Computed values

Formula & Symmetry & System & Theory & Remark & Result & lab value \\
\hline
face-centered cubic Ir & - & neutral iridium vacancy (VIr), 27-atom supercell, elemental reference states & SevenNet-0 (machine-learned potential) & - & formation energy 1.41 eV & Ir (Fm-3m): vacancy formation energy 1.97 eV \\
orthorhombic Al3AsNP & Imm2 & neutral aluminum-on-phosphorus antisite (AlP), supercell size: 30 atoms & r2SCAN & - & mean outward shift of the defect site's first shell of neighbours 0.165 Å; largest shift of a host atom 0.286 Å & - \\
rhombohedral ordered ZnGa0.5Al1.5O4 & R-3m & neutral zinc-on-aluminum antisite (ZnAl), supercell size: 28 atoms & PBE & - & mean outward shift of the defect site's first shell of neighbours 0.105 Å; largest shift of a host atom 0.115 Å & - \\
monoclinic Al2As5BIn2 & Cm & (010) facet, d_slab = 4.0 Å & HSE06@PBE & - & electron affinity 3.58 eV & - \\
α-PbF2 & Pnma & (010) surface, 7.8 Å film & rVV10 & doubtful: it includes the strain energy of another functional's geometry & surface energy 0.47 J/m2 & - \\
orthorhombic C3HfTa2 & Immm & - & LDA & - & lattice constant a 3.152 Å; lattice constant b 4.463 Å; lattice constant c 9.463 Å & - \\
zinc-blende SiGe & F-43m & Bi substituting for Si, 1 in 27 & PBEsol & - & substitution energy 1.39 eV & - \\
trigonal Ge7Si5 & P3m1 & gallium dopant on a silicon site (GaSi) (site 4 of 5), site fraction 1/15 & rev-vdW-DF2 & doubtful: it includes the strain energy of another functional's geometry & substitution energy 0.16 eV & - \\
Ge3C & R3m & - & LDA & - & density of states within about 0.4 eV of the Fermi level 0.127 states/eV per atom & - \\
SnSi3Ge4 & P-43m & - & PET-OMat-S (machine-learned potential) & - & volume 23.7 Å³/atom & - \\
rhombohedral ordered Mg0.5Cd0.5TiO3 & R3 & neutral titanium vacancy (VTi) (site 2 of 2), 40-atom supercell, elemental reference states & PBEsol & - & formation energy 15.05 eV & - \\
cubic diamond (C) & - & (110) facet, hydrogen-terminated film, 11.4 Å thick & r2SCAN+rVV10 & - & ionization potential 3.10 eV & - \\
trigonal MnSb2Ti & P-3m1 & - & MACE-MPA-0 (machine-learned potential) & - & elastic constant C44 74.03 GPa; Poisson's ratio (Hill average) 0.246; longitudinal speed of sound in a polycrystal 3.965 km/s; transverse speed of sound in a polycrystal 2.301 km/s; elastic Debye temperature 275.2 K & - \\
B4Sb3As & P-43m & - & AM05 & - & volume 16.8 Å³/atom & - \\
orthorhombic CGeSi2 & Pmc2_1 & - & PET-MAD-S 1.6 (machine-learned potential) & - & volume 14.8 Å³/atom & - \\
rhombohedral ordered Mg0.5Zn0.5S & R3m & - & PBEsol & - & electron effective mass 0.19 m_e & - \\